LAK on r²SCAN geometries predicts that a Zn atom (bonded to 4 O at 1.97 to 2.04 Å) in amorphous In-Zn oxide (In:Zn = 1:2) (defect-free, quenched sample 5) (remark: such values missed their lab check; a learned potential made the glass) has a ⁶⁷Zn NQCC (C_Q) of 21.5 MHz.
LAK on r²SCAN geometries predicts that a Zn atom (bonded to 4 O at 1.95 to 2.10 Å) in amorphous ternary oxide containing indium and zinc in a mole ratio of 1 to 5 (quenched structure 6, no defects) (remark: such values missed their lab check; a learned potential made the glass; the sign means little, as η is near 1) has a ⁶⁷Zn NQCC (C_Q) of 16.9 MHz.